DFT-r2SCAN predicts that TlHIF7 (space group P-1) has a principal component of the electric field gradient at the thallium site of 4.76 ×10²¹ V/m², a thallium electric field gradient (EFG) asymmetry parameter of 0.85, a principal component of the electric field gradient at the hydrogen site of 1.41 ×10²¹ V/m², a hydrogen electric field gradient (EFG) asymmetry parameter of 0.01, a magnitude of the H quadrupole coupling constant of 0.097 MHz and a position of the highest-frequency peak in the hydrogen NQR spectrum of 0.073 MHz.

DFT-r2SCAN predicts that V4FeRu (space group P4/mmm) has a principal component of the electric field gradient at the iron site of -2.45 ×10²¹ V/m², an iron electric field gradient (EFG) asymmetry parameter of 0.00, a principal component of the electric field gradient at the ruthenium site of -2.48 ×10²¹ V/m², a ruthenium electric field gradient (EFG) asymmetry parameter of 0.00, a magnitude of the Ru quadrupole coupling constant of 27.6 MHz and a position of the highest-frequency peak in the ruthenium NQR spectrum of 8.28 MHz.

DFT-r2SCAN predicts that YCoBN (space group P4/nmm) has a principal component of the electric field gradient at the yttrium site of -2.83 ×10²¹ V/m², an yttrium electric field gradient (EFG) asymmetry parameter of 0.00, a principal component of the electric field gradient at the cobalt site of 4.24 ×10²¹ V/m², a cobalt electric field gradient (EFG) asymmetry parameter of 0.00, a magnitude of the Co quadrupole coupling constant of 43.0 MHz and a position of the highest-frequency peak in the cobalt NQR spectrum of 9.22 MHz.

r²SCAN+rVV10 gives Ag2PoAt (space group P-1) a principal component of the electric field gradient at the polonium site of 103 ×10²¹ V/m², a polonium electric field gradient (EFG) asymmetry parameter of 0.61, a principal component of the electric field gradient at the astatine site of 38.3 ×10²¹ V/m² and an astatine electric field gradient (EFG) asymmetry parameter of 0.29.

r²SCAN+rVV10 predicts that SnC2O4 (space group C2/c) has a principal component of the electric field gradient at the tin site of -22.3 ×10²¹ V/m², a tin electric field gradient (EFG) asymmetry parameter of 0.35, a principal component of the electric field gradient at the carbon site of 3.70 ×10²¹ V/m² and a carbon electric field gradient (EFG) asymmetry parameter of 0.35.

r²SCAN+rVV10 gives CsZnAsTe3 (space group P21/m) a principal component of the electric field gradient at the cesium site of -5.27 ×10²¹ V/m², a cesium electric field gradient (EFG) asymmetry parameter of 0.80, a magnitude of the Cs quadrupole coupling constant of 0.437 MHz, a position of the highest-frequency peak in the cesium NQR spectrum of 0.087 MHz, a principal component of the electric field gradient at the zinc site of -0.94 ×10²¹ V/m² and a zinc electric field gradient (EFG) asymmetry parameter of 0.45.

r²SCAN+rVV10 gives K₂SnCl₄F₂ (space group C2/m, #12) a principal component of the electric field gradient at the potassium site of 0.86 ×10²¹ V/m², a potassium electric field gradient (EFG) asymmetry parameter of 0.37, a magnitude of the K quadrupole coupling constant of 1.25 MHz, a position of the highest-frequency peak in the potassium NQR spectrum of 0.638 MHz, a principal component of the electric field gradient at the tin site of -3.53 ×10²¹ V/m² and a tin electric field gradient (EFG) asymmetry parameter of 0.16.

DFT-r2SCAN predicts that Cs₂K₂IrO₆ (space group C2/m, #12) has a principal component of the electric field gradient at the cesium site of -10.2 ×10²¹ V/m², a cesium electric field gradient (EFG) asymmetry parameter of 0.43, a magnitude of the Cs quadrupole coupling constant of 0.844 MHz, a position of the highest-frequency peak in the cesium NQR spectrum of 0.177 MHz, a principal component of the electric field gradient at the potassium site of 2.84 ×10²¹ V/m² and a potassium electric field gradient (EFG) asymmetry parameter of 0.21.